Within r²SCAN, a Zn atom (neighbours O at 1.90, 1.97, 2.03 and 2.08 Å; nearest metal Zn at 2.99 Å; 3.94 Å from the defect) at interstitial H (charge 0; as H on metal; nearest metals Zn at 1.7 Å, Zn at 1.8 Å, Zn at 1.9 Å, Zn at 2.8 Å and Zn at 3.5 Å) in amorphous Ga-Zn-O with Ga:Zn = 1:2 (remark: a learned potential made the glass; the structure isn't a minimum in HSE06; this form is never the stable one in HSE06) is found to have a s contribution to the local spin moment in the PAW sphere of -0.002 electrons, an atomic p spin population (PAW sphere) of 0.003 electrons and a local d spin magnetization in the PAW sphere of 0.009 electrons. A Ga atom (neighbours O at 1.82, 1.84, 1.85 and 1.88 Å; nearest metal Ga at 3.05 Å; 4.55 Å from the defect) at an O vacancy (charge +1; the missing O was bonded to 2 Ga and 1 Zn; nearest metals Ga at 1.5 Å, Zn at 2.3 Å, Ga at 2.4 Å, Ga at 3.0 Å and Zn at 3.5 Å) in amorphous Ga-Zn-O with Ga:Zn = 5:1 was studied in LAK on r2SCAN geometries (remark: a learned potential made the glass; this form is never the stable one in HSE06), where its s contribution to the local spin moment in the PAW sphere equals 0.003 electrons, its atomic p spin population (PAW sphere) equals 0.004 electrons and its local d spin magnetization in the PAW sphere equals 0.001 electrons. Within LAK on r2SCAN geometries, an In atom (neighbours O at 2.09, 2.12, 2.20, 2.28 and 2.40 Å; nearest metal Zn at 3.21 Å; 2.24 Å from the defect) at an O vacancy (charge +1; the missing O was bonded to 2 In and 1 Ga; nearest metals Ga at 1.8 Å, In at 2.2 Å, In at 2.2 Å, Ga at 3.3 Å and Ga at 3.5 Å) in amorphous indium gallium zinc oxide with an atomic ratio of In:Ga:Zn = 1:1:2 (remark: a learned potential made the glass; it may ionize in a larger cell; this form is never the stable one in HSE06) is found to have a s contribution to the local spin moment in the PAW sphere of 0.027 electrons, an atomic p spin population (PAW sphere) of 0.021 electrons and a local d spin magnetization in the PAW sphere of 0.008 electrons. An H atom (neighbours Zn at 1.76 Å (which has 4 O); nearest O at 2.22 and 2.44 Å) with the most spin in its sphere at interstitial H (charge 0; as H on metal; nearest metals Zn at 1.8 Å, Ga at 2.6 Å, Ga at 2.7 Å, Ga at 2.8 Å and Ga at 2.9 Å) in amorphous Ga-Zn-O with Ga:Zn = 1:1 was studied in r²SCAN (remark: a learned potential made the glass; this form is never the stable one in HSE06), where its s contribution to the local spin moment in the PAW sphere equals 0.280 electrons. Within r²SCAN, a Ga atom (neighbours O at 1.85, 1.85, 1.87 and 1.88 Å; nearest metal Ga at 3.09 Å; 4.12 Å from the defect) at an O vacancy (charge +1; the missing O was bonded to 3 Ga; nearest metals Ga at 1.8 Å, Ga at 2.1 Å, Ga at 3.0 Å, Ga at 3.2 Å and Ga at 3.3 Å) in amorphous Ga2O3 (remark: a learned potential made the glass; this form is never the stable one in HSE06) is found to have a s contribution to the local spin moment in the PAW sphere of 0.002 electrons, an atomic p spin population (PAW sphere) of 0.002 electrons and a local d spin magnetization in the PAW sphere of 0.001 electrons. Within LAK on r2SCAN geometries, a Ga atom (neighbours O at 1.80, 1.87, 1.87 and 1.90 Å; nearest metal In at 3.03 Å; 4.41 Å from the defect) at an O vacancy (charge +1; the missing O was bonded to 2 Ga and 1 Zn; nearest metals Ga at 1.1 Å, Zn at 2.1 Å, Ga at 2.8 Å, Ga at 3.0 Å and Ga at 3.2 Å) in amorphous InGaZnO4 (remark: a learned potential made the glass; this form is never the stable one in HSE06) is found to have a s contribution to the local spin moment in the PAW sphere of 0.003 electrons, an atomic p spin population (PAW sphere) of 0.003 electrons and a local d spin magnetization in the PAW sphere of 0.001 electrons. An O atom (neighbours Ga at 1.82 Å (which has 4 O), Zn at 1.89 Å (4 O), Zn at 1.90 Å (4 O); 2.8 Å from the defect) at an O vacancy (charge +1; the missing O was bonded to 2 Ga and 2 Zn; nearest metals Zn at 1.6 Å, Ga at 1.8 Å, Ga at 2.3 Å, Zn at 2.4 Å and Ga at 3.4 Å) in amorphous indium gallium zinc oxide with an atomic ratio of In:Ga:Zn = 1:3:2 was studied in LAK on r2SCAN geometries (remark: a learned potential made the glass; this form is never the stable one in HSE06), where its s contribution to the local spin moment in the PAW sphere equals 0.005 electrons and its atomic p spin population (PAW sphere) equals 0.057 electrons. An In atom (neighbours O at 2.09, 2.12, 2.19, 2.28 and 2.32 Å; nearest metal Zn at 2.91 Å; 2.0 Å from the defect) at an O vacancy (charge +1; the missing O was bonded to 2 In and 1 Zn; nearest metals In at 1.9 Å, In at 2.0 Å, Zn at 2.1 Å, Zn at 3.4 Å and Zn at 3.4 Å) in amorphous In-Zn-O with In:Zn = 1:1 was studied in r²SCAN (remark: a learned potential made the glass; it may ionize in a larger cell; this form is never the stable one in HSE06), where its s contribution to the local spin moment in the PAW sphere equals 0.020 electrons, its atomic p spin population (PAW sphere) equals 0.016 electrons and its local d spin magnetization in the PAW sphere equals 0.008 electrons. An In atom (neighbours O at 2.05, 2.10, 2.15, 2.18 and 2.26 Å; nearest metal Zn at 3.06 Å; 5.45 Å from the defect) at an O vacancy (charge +1; the missing O was bonded to 3 Zn; nearest metals Zn at 1.9 Å, Zn at 1.9 Å, Zn at 2.5 Å, Zn at 3.0 Å and Zn at 3.0 Å) in amorphous In-Ga-Zn oxide (In:Ga:Zn = 1:1:4) was studied in LAK on r2SCAN geometries (remark: a learned potential made the glass; it may ionize in a larger cell; this form is never the stable one in HSE06), where its s contribution to the local spin moment in the PAW sphere equals 0.004 electrons, its atomic p spin population (PAW sphere) equals 0.002 electrons and its local d spin magnetization in the PAW sphere equals 0.000 electrons. Within r²SCAN, an In atom (neighbours O at 2.17, 2.17, 2.21, 2.21, 2.32 and 2.33 Å; H at 2.30 Å; nearest metal Zn at 3.21 Å; 2.3 Å from the defect) at interstitial H (charge 0; as H on metal; nearest metals Zn at 1.7 Å, In at 2.3 Å, Zn at 2.4 Å, Zn at 2.6 Å and In at 3.2 Å) in amorphous In-Zn oxide (In:Zn = 2:1) (remark: a learned potential made the glass; the structure isn't a minimum in HSE06; this form is never the stable one in HSE06) is found to have a s contribution to the local spin moment in the PAW sphere of -0.004 electrons, an atomic p spin population (PAW sphere) of -0.002 electrons and a local d spin magnetization in the PAW sphere of 0.004 electrons. An O atom (neighbours Ga at 1.86 Å (which has 5 O), Ga at 1.89 Å (6 O), In at 2.12 Å (5 O); 3.18 Å from the defect) at an O vacancy (charge +1; the missing O was bonded to 1 In and 2 Ga; nearest metals Ga at 2.0 Å, In at 2.1 Å, Ga at 2.6 Å, Ga at 2.9 Å and In at 3.6 Å) in amorphous In-Ga-O with In:Ga = 2:1 was studied in LAK on r2SCAN geometries (remark: a learned potential made the glass; the structure isn't a minimum in HSE06; it may ionize in a larger cell; this form is never the stable one in HSE06), where its s contribution to the local spin moment in the PAW sphere equals 0.007 electrons and its atomic p spin population (PAW sphere) equals 0.044 electrons. Within r²SCAN, an In atom (neighbours O at 2.06, 2.09, 2.13, 2.19 and 2.34 Å; nearest metal Zn at 3.13 Å; 4.54 Å from the defect) at an O vacancy (charge +1; the missing O was bonded to 2 In and 2 Zn; nearest metals Zn at 2.0 Å, Zn at 2.0 Å, In at 2.5 Å, In at 2.7 Å and Zn at 2.8 Å) in amorphous In-Ga-Zn oxide (In:Ga:Zn = 5:1:3) (remark: a learned potential made the glass; it may ionize in a larger cell; this form is never the stable one in HSE06) is found to have a s contribution to the local spin moment in the PAW sphere of 0.004 electrons, an atomic p spin population (PAW sphere) of 0.001 electrons and a local d spin magnetization in the PAW sphere of 0.001 electrons. An In atom (neighbours O at 2.11, 2.13, 2.13, 2.28, 2.32 and 2.38 Å; nearest metal Ga at 3.06 Å; 5.18 Å from the defect) at an O vacancy (charge +1; the missing O was bonded to 1 In, 1 Ga and 1 Zn; nearest metals Ga at 1.8 Å, Zn at 1.9 Å, In at 2.4 Å, Zn at 3.3 Å and Zn at 3.4 Å) in amorphous indium gallium zinc oxide with an atomic ratio of In:Ga:Zn = 2:1:2 was studied in LAK on r2SCAN geometries (remark: a learned potential made the glass; this form is never the stable one in HSE06), where its s contribution to the local spin moment in the PAW sphere equals 0.001 electrons, its atomic p spin population (PAW sphere) equals 0.001 electrons and its local d spin magnetization in the PAW sphere equals 0.000 electrons. Within HSE06 on r2SCAN geometries, a Zn atom (neighbours O at 1.92, 1.95, 2.07 and 2.12 Å; H at 1.79 Å; nearest metal In at 3.12 Å; 1.79 Å from the defect) at interstitial H (charge 0; as H on metal; nearest metals Zn at 1.7 Å, Zn at 1.8 Å, Zn at 3.0 Å, In at 3.6 Å and In at 3.7 Å) in amorphous In-Ga-Zn oxide (In:Ga:Zn = 3:1:2) (remark: a learned potential made the glass; the structure isn't a minimum in HSE06; this form is never the stable one in HSE06) is found to have a s contribution to the local spin moment in the PAW sphere of -0.021 electrons, an atomic p spin population (PAW sphere) of -0.011 electrons and a local d spin magnetization in the PAW sphere of 0.104 electrons. Within r²SCAN, an O atom (neighbours Ga at 1.87 Å (which has 4 O), Zn at 2.13 Å (4 O), In at 2.20 Å (5 O), In at 2.26 Å (4 O); 2.77 Å from the defect) at an O vacancy (charge +1; the missing O was bonded to 2 In and 1 Zn; nearest metals In at 2.1 Å, In at 2.3 Å, Zn at 2.3 Å, In at 3.0 Å and In at 3.2 Å) in amorphous indium gallium zinc oxide with an atomic ratio of In:Ga:Zn = 2:1:3 (remark: a learned potential made the glass; this form is never the stable one in HSE06) is found to have a s contribution to the local spin moment in the PAW sphere of 0.007 electrons and an atomic p spin population (PAW sphere) of 0.051 electrons. Within LAK on r2SCAN geometries, a Zn atom (neighbours O at 1.95, 2.00, 2.02 and 2.10 Å; nearest metal Ga at 2.61 Å; 1.98 Å from the defect) at an O vacancy (charge +1; the missing O was bonded to 1 Ga and 3 Zn; nearest metals Ga at 1.6 Å, Zn at 2.0 Å, Zn at 2.0 Å, Zn at 2.6 Å and Zn at 3.5 Å) in amorphous indium gallium zinc oxide with an atomic ratio of In:Ga:Zn = 1:3:6 (remark: a learned potential made the glass; this form is never the stable one in HSE06) is found to have a s contribution to the local spin moment in the PAW sphere of -0.002 electrons, an atomic p spin population (PAW sphere) of -0.001 electrons and a local d spin magnetization in the PAW sphere of 0.004 electrons. Within r²SCAN, an In atom (neighbours O at 2.05, 2.15, 2.16, 2.17, 2.31 and 2.42 Å; nearest metal Zn at 3.13 Å; 4.06 Å from the defect) at an O vacancy (charge +1; the missing O was bonded to 3 Ga; nearest metals Ga at 1.8 Å, Ga at 1.8 Å, Ga at 2.4 Å, Ga at 3.3 Å and Zn at 3.4 Å) in amorphous In-Ga-Zn oxide (In:Ga:Zn = 1:2:1) (remark: a learned potential made the glass; this form is never the stable one in HSE06) is found to have a s contribution to the local spin moment in the PAW sphere of 0.001 electrons, an atomic p spin population (PAW sphere) of 0.000 electrons and a local d spin magnetization in the PAW sphere of 0.001 electrons. An O atom (neighbours Zn at 1.93 Å (which has 3 O), Zn at 2.02 Å (4 O), Zn at 2.05 Å (4 O), In at 2.09 Å (5 O); 2.41 Å from the defect) at interstitial H (charge 0; as H on metal; nearest metals Zn at 1.7 Å, Zn at 1.8 Å, Zn at 2.5 Å, Zn at 2.8 Å and Zn at 2.8 Å) in amorphous In-Zn-O with In:Zn = 1:3 was studied in HSE06 on r2SCAN geometries (remark: a learned potential made the glass; the structure isn't a minimum in HSE06; this form is never the stable one in HSE06), where its s contribution to the local spin moment in the PAW sphere equals 0.003 electrons and its atomic p spin population (PAW sphere) equals 0.072 electrons. An O atom (neighbours Ga at 1.85 Å (which has 4 O), Zn at 1.96 Å (3 O), Zn at 2.09 Å (5 O), Zn at 2.13 Å (4 O); 3.35 Å from the defect) at an O vacancy (charge +1; the missing O was bonded to 4 Zn; nearest metals Zn at 1.8 Å, Zn at 1.9 Å, Zn at 2.0 Å, Zn at 2.4 Å and Zn at 3.1 Å) in amorphous Ga-Zn-O with Ga:Zn = 1:5 was studied in HSE06 on r2SCAN geometries (remark: a learned potential made the glass; this form is never the stable one in HSE06), where its s contribution to the local spin moment in the PAW sphere equals 0.005 electrons and its atomic p spin population (PAW sphere) equals 0.043 electrons. An O atom (neighbours In at 2.14 Å (which has 5 O), In at 2.14 Å (5 O), In at 2.22 Å (5 O); 2.38 Å from the defect) at an O vacancy (charge +1; the missing O was bonded to 4 In; nearest metals In at 1.9 Å, In at 2.2 Å, In at 2.2 Å, In at 2.7 Å and In at 4.0 Å) in amorphous In2O3 was studied in LAK on r2SCAN geometries (remark: a learned potential made the glass; it may ionize in a larger cell; this form is never the stable one in HSE06), where its s contribution to the local spin moment in the PAW sphere equals 0.003 electrons and its atomic p spin population (PAW sphere) equals 0.045 electrons. An O atom (neighbours Zn at 1.95 Å (which has 4 O), In at 2.09 Å (4 O), In at 2.14 Å (5 O), In at 2.24 Å (7 O); 3.15 Å from the defect) at an O vacancy (charge +1; the missing O was bonded to 2 In, 1 Ga and 1 Zn; nearest metals Zn at 1.6 Å, In at 1.9 Å, In at 2.4 Å, Ga at 2.6 Å and Ga at 3.7 Å) in amorphous indium gallium zinc oxide with an atomic ratio of In:Ga:Zn = 2:3:1 was studied in LAK on r2SCAN geometries (remark: a learned potential made the glass; it may ionize in a larger cell; this form is never the stable one in HSE06), where its s contribution to the local spin moment in the PAW sphere equals 0.007 electrons and its atomic p spin population (PAW sphere) equals 0.055 electrons. Within r²SCAN, an In atom (neighbours O at 2.10, 2.11, 2.14, 2.19, 2.20 and 2.33 Å; nearest metal Ga at 3.01 Å; 4.39 Å from the defect) at interstitial H (charge 0; as H on metal; nearest metals Zn at 1.7 Å, Zn at 2.3 Å, Ga at 2.9 Å, Ga at 3.2 Å and Ga at 3.3 Å) in amorphous indium gallium zinc oxide with an atomic ratio of In:Ga:Zn = 3:2:1 (remark: a learned potential made the glass; the structure isn't a minimum in HSE06; this form is never the stable one in HSE06) is found to have a s contribution to the local spin moment in the PAW sphere of 0.001 electrons, an atomic p spin population (PAW sphere) of 0.002 electrons and a local d spin magnetization in the PAW sphere of 0.002 electrons. A Ga atom (neighbours O at 1.82, 1.84 and 1.84 Å; nearest metal Ga at 2.90 Å; 1.74 Å from the defect) with the most spin in its sphere at an O vacancy (charge +1; the missing O was bonded to 1 In and 2 Ga; nearest metals Ga at 1.7 Å, In at 2.1 Å, Ga at 2.1 Å, Ga at 3.2 Å and In at 3.2 Å) in amorphous In-Ga-O with In:Ga = 3:1 was studied in LAK on r2SCAN geometries (remark: a learned potential made the glass; this form is never the stable one in HSE06), where its s contribution to the local spin moment in the PAW sphere equals 0.080 electrons, its atomic p spin population (PAW sphere) equals 0.103 electrons and its local d spin magnetization in the PAW sphere equals 0.009 electrons. An H atom (neighbours Ga at 1.74 Å (which has 4 O), In at 1.89 Å (4 O); nearest O at 2.45 and 2.48 Å; H at 2.11 Å) at an O vacancy holding two H (charge +1; as two H on metals; the missing O was bonded to 1 In, 1 Ga and 2 Zn; nearest metals In at 1.8 Å, Zn at 2.2 Å, Zn at 2.2 Å, Ga at 2.3 Å and Zn at 3.5 Å) in amorphous In-Ga-Zn oxide (In:Ga:Zn = 2:1:1) was studied in LAK on r2SCAN geometries (remark: a learned potential made the glass; the structure isn't a minimum in HSE06; this form is never the stable one in HSE06), where its s contribution to the local spin moment in the PAW sphere equals 0.096 electrons. Within LAK on r2SCAN geometries, an In atom (neighbours O at 2.10, 2.13, 2.15, 2.15 and 2.23 Å; nearest metal Ga at 3.18 Å; 3.82 Å from the defect) at an O vacancy holding one H (charge 0; as H on metal; the missing O was bonded to 3 In and 1 Ga; nearest metals Ga at 1.8 Å, In at 2.2 Å, In at 2.4 Å, In at 2.8 Å and Ga at 3.0 Å) in amorphous In-Ga-O with In:Ga = 1:2 (remark: a learned potential made the glass; this form is never the stable one in HSE06) is found to have a s contribution to the local spin moment in the PAW sphere of 0.003 electrons, an atomic p spin population (PAW sphere) of 0.002 electrons and a local d spin magnetization in the PAW sphere of 0.001 electrons. Within LAK on r2SCAN geometries, an In atom (neighbours O at 2.07, 2.08, 2.15 and 2.18 Å; nearest metal In at 3.16 Å; 1.89 Å from the defect) with the most spin in its sphere at an O vacancy holding one H (charge 0; as H on metal; the missing O was bonded to 3 In and 1 Ga; nearest metals In at 1.8 Å, In at 1.9 Å, In at 2.5 Å, In at 3.3 Å and In at 3.4 Å) in amorphous indium gallium zinc oxide with an atomic ratio of In:Ga:Zn = 4:1:1 (remark: a learned potential made the glass; it may ionize in a larger cell; this form is never the stable one in HSE06) is found to have a s contribution to the local spin moment in the PAW sphere of 0.060 electrons, an atomic p spin population (PAW sphere) of 0.054 electrons and a local d spin magnetization in the PAW sphere of 0.009 electrons. Within r²SCAN, an O atom (neighbours Zn at 1.96 Å (which has 4 O), Zn at 2.01 Å (4 O), In at 2.09 Å (4 O), In at 2.35 Å (5 O); 2.66 Å from the defect) at an O vacancy (charge +1; the missing O was bonded to 2 In and 2 Zn; nearest metals In at 2.0 Å, Zn at 2.1 Å, In at 2.2 Å, Zn at 2.9 Å and Zn at 3.5 Å) in amorphous In-Zn-O with In:Zn = 1:2 (remark: a learned potential made the glass; it may ionize in a larger cell; this form is never the stable one in HSE06) is found to have a s contribution to the local spin moment in the PAW sphere of 0.006 electrons and an atomic p spin population (PAW sphere) of 0.034 electrons. Within r²SCAN, a Ga atom (neighbours O at 1.81, 1.81 and 1.86 Å; nearest metal In at 2.83 Å; 3.08 Å from the defect) at an O vacancy holding one H (charge 0; as H on metal; the missing O was bonded to 3 Ga; nearest metals Ga at 1.8 Å, Ga at 2.0 Å, Ga at 2.3 Å, In at 2.9 Å and Zn at 3.1 Å) in amorphous indium gallium zinc oxide with an atomic ratio of In:Ga:Zn = 1:4:1 (remark: a learned potential made the glass; the structure isn't a minimum in HSE06; this form is never the stable one in HSE06) is found to have a s contribution to the local spin moment in the PAW sphere of 0.014 electrons, an atomic p spin population (PAW sphere) of 0.040 electrons and a local d spin magnetization in the PAW sphere of 0.016 electrons. An O atom (neighbours Ga at 1.87 Å (which has 3 O), Ga at 1.95 Å (5 O), Zn at 2.10 Å (4 O), Ga at 2.20 Å (5 O); 2.94 Å from the defect) at an O vacancy (charge +1; the missing O was bonded to 2 Ga and 2 Zn; nearest metals Ga at 1.8 Å, Ga at 2.0 Å, Zn at 2.5 Å, Zn at 2.5 Å and Zn at 2.8 Å) in amorphous Ga-Zn-O with Ga:Zn = 2:1 was studied in r²SCAN (remark: a learned potential made the glass; this form is never the stable one in HSE06), where its s contribution to the local spin moment in the PAW sphere equals 0.006 electrons and its atomic p spin population (PAW sphere) equals 0.050 electrons.